[r²SCAN] Al2MgS4 (Pmn2_1, #31): density = 2.22 g cm⁻³, formation energy with respect to competing phases = 18 meV per atom, cohesive energy per atom = 4.34 eV/atom
[r2SCAN+D4] (CH5N)(C2N2S3) (P1, #1): density = 1.42 g cm⁻³, formation energy with respect to competing phases = 322 meV per atom
[vdW-DF3-opt2] S2SeTeW2 (Pmn2_1, #31): density = 8.75 g cm⁻³
[r²SCAN] Lu2O2Te (I4/mmm, #139): density = 9.36 g cm⁻³, formation energy with respect to competing phases = -60 meV per atom, cohesive energy per atom = 6.48 eV/atom
[r²SCAN] BaFe2As2 (I4/mmm): density = 6.15 g cm⁻³, formation energy with respect to competing phases = -93 meV per atom, cohesive energy per atom = 4.11 eV/atom, density of states at the Fermi energy = 0.09 per eV per atom
[r²SCAN] As2Cs2Pt (Cmcm, #63): density = 6.15 g cm⁻³, formation energy with respect to competing phases = 227 meV per atom, cohesive energy per atom = 2.99 eV/atom, density of states at the Fermi energy = 0.67 per eV per atom
[r²SCAN] KO2V (I-42d, #122): density = 3.27 g cm⁻³, formation energy with respect to competing phases = 98 meV per atom, cohesive energy per atom = 5.04 eV/atom
[r2SCAN+rVV10] As4K3NaPt2 (Pmmn, #59): density = 5.38 g cm⁻³, formation energy with respect to competing phases = 13 meV per atom, cohesive energy per atom = 3.43 eV/atom